## gallium phosphide [No. 216], struck Ga lattice atom, [0.34 0.92 -1] knock-on in a 144-atom cell at 0 K, 4-fold coordinated by P, launched 49° from the vector to a bonded neighbour, initial line of flight passing 1.0 Å from the Ga atom 3.7 Å ahead
r2SCAN molecular dynamics results
remark: not checked against measurements
threshold displacement energy for any permanent damage: 11.4 eV
threshold displacement energy for Frenkel pair formation (not necessarily involving the struck atom): 11.4 eV

## AlF3, recoiling Al atom, α-AlF3 structure, bonded to 6 F, 176-atom cell at 0 K, kicked along [-0.28 1 -0.72 -0.28], 24° from pointing at a bonded neighbour, on a line that passes 0.8 Å from the F atom 1.6 Å ahead
r2SCAN molecular dynamics results
remark: not checked against measurements; a lower window of damage may have been missed
threshold displacement energy for any permanent damage: 70.8 eV
threshold displacement energy for Frenkel pair formation (not necessarily involving the struck atom): 70.8 eV

## antimony telluride, struck Te lattice atom, tetradymite-type (R-3m), 6-fold Sb coordination of the PKA, 140 atoms, 0 K, r2SCAN+rVV10 lattice constants, PKA launched ~3° from the bond vector to one neighbour, 3° from the nearest PKA→neighbour bond vector, polar angle 132° from c, passing 0.2 Å from the Sb atom 3.2 Å along its path
r2SCAN molecular dynamics results
remark: not checked against measurements; an atom ends near the limit at which its site counts as vacant
threshold displacement energy for Frenkel pair formation (not necessarily involving the struck atom): 8.69 eV

## indium phosphide [No. 216], struck P lattice atom, [0.75 0.4 1] knock-on in a 144-atom cell at 0 K, 4-fold coordinated by In, launched 54° from the vector to a bonded neighbour, initial line of flight passing 1.4 Å from the P atom 3.9 Å ahead
r2SCAN molecular dynamics results
remark: not checked against measurements; may be off, as a trajectory didn't conserve energy well
threshold displacement energy for any permanent damage: 10.4 eV

## HfO2, recoiling Hf atom, monoclinic baddeleyite structure, axes a < b < c, β = 99°, bonded to 7 O, 192-atom cell at 0 K, kicked about 3° off [-100], 46° from pointing at a bonded neighbour, on a line that passes 0.9 Å from the O atom 3.4 Å ahead
r2SCAN molecular dynamics results
remark: this method missed its lab check in oxides
threshold displacement energy for any permanent damage: 44.8 eV
threshold displacement energy for Frenkel pair formation (not necessarily involving the struck atom): 44.8 eV

## silica, struck Si lattice atom, α-quartz lattice, CN = 4 (O), N<sub>atoms</sub> = 180, T = 0 K, angle of recoil to [10-10] ≈ 3°, to an outward bond vector = 50°, impact parameter b = 1.0 Å for O at 4.0 Å along the recoil direction
r2SCAN molecular dynamics results
remark: this method missed its lab check in oxides
threshold displacement energy for any permanent damage: 34.2 eV

## aluminum antimonide [No. 216], struck Sb lattice atom, coordination 4 Al, 144-atom box, 0 K, recoil angle ≈3° to [111] and 68° to a PKA-to-neighbor bond vector, impact parameter b = 2.3 Å for Al 4.6 Å ahead
r2SCAN molecular dynamics results
remark: not checked against measurements
threshold displacement energy for any permanent damage: 12.5 eV
threshold displacement energy for Frenkel pair formation (not necessarily involving the struck atom): 12.5 eV

## gallium nitride [No. 186], struck Ga lattice atom, wz, primary knock-on atom with 4 N neighbours, 192 atoms, T = 0 K, launched along [-0.7 1 -0.3 0.12], 50° off a bond, passing 0.8 Å from the Ga atom 3.1 Å downrange
PBEsol molecular dynamics results
remark: not checked against measurements
threshold displacement energy for any permanent damage: 41.0 eV